Within one-shot HSE06 on r²SCAN+rVV10 orbitals and geometries, an unsupported (101) nanosheet comprising 6 cationic layers of t-HfO2 (P42/nmc) (indexed on a 3.6 × 3.6 × 5.2 Å cell, with 2 H2O taken up on each face, doped with 2 La for Hf and 1 O vacancy per 45 Å² cell, dopants in the outermost cation layer at the face with the lower vacuum level before doping) (remark: not checked against measurements; includes the doped film's leaving its phase; includes a lasting rearrangement of the host; sensitive to the arrangement of H; the k-mesh can miss a band edge) is found to have an IE on the side of the slab with the higher vacuum level before doping of 7.72 eV, an ionization potential, face with the lower vacuum level before doping of 5.25 eV, an EA at the face with the higher vacuum level prior to doping of 3.05 eV, an electron affinity on the side that had the lower vacuum level in the undoped film of 0.58 eV and a theoretical VBM–CBM gap (counting any surface states) of 4.67 eV.